Calculated properties

CrIr2Rh (100) surface in I4/mmm, d_slab = 3.8 Å by LDA (remark: doubtful: it includes the strain energy of another functional's geometry) -> surface energy γ 3.64 J m-2
ordered RhZn2Ge0.5Si0.5 (11-20) surface in P-6m2, d_slab = 10.2 Å by v2-sregTM (remark: doubtful: the cells may differ in a second way, such as a distortion that only some of them made, so their differences needn't come from the stated change) -> electronic density of states near the Fermi level (within about 0.2 eV) 0.334 states/eV per atom
Sn2Sb2STe4 in P-3m1, substitutional Br impurity at the Te site (6-fold site), site fraction 1/16 by r2SCAN+rVV10 -> energy of substitution -0.18 eV
cryolite-type sodium hexafluorovanadate(III) by HSE06 -> calculated occupied-unoccupied gap 3.714 eV, maximum site-projected spin moment 1.865 μB
C11b Cr2Al in I4/mmm, substitutional vanadium impurity at the Al site, site fraction 1/9 by r2SCAN-L -> energy of substitution 0.24 eV
Fe3Al5 in P4/mmm by r2SCAN-L -> electronic density of states near the Fermi level (within about 0.2 eV) 0.584 states/eV per atom
CaMgCu in P2_1/c, substitutional Sn impurity at the Mg site, site fraction 1/8 by PBEsol -> electronic density of states near the Fermi level (within about 0.4 eV) 0.540 states/eV per atom
NbFeGe in Pnma, (010) surface, 5.7 Å film by PBEsol -> surface energy γ 2.57 J m-2
Ta2NbNi3Al6 in Cm, neutral antisite Nb on the Al sublattice (site 1 of 6), cell size N_atoms = 36 by HISS -> electronic density of states near the Fermi level (within about 0.4 eV) 0.412 states/eV per atom
ordered SrMg0.5Zn0.5 in Fm-3m, substitutional Ag impurity at the Mg site, site fraction 1/8 by HSE12 -> electronic density of states near the Fermi level (within about 0.4 eV) 0.648 states/eV per atom
ZrSnSe4 in Cmc2_1, nanosheet, 3-layer by LDA -> conduction-band effective mass 0.45 m₀
W2RuIr4Cu (11-20) surface in P3m1, d_slab = 6.8 Å by r2SCAN -> electronic density of states near the Fermi level (within about 0.2 eV) 0.975 states/eV per atom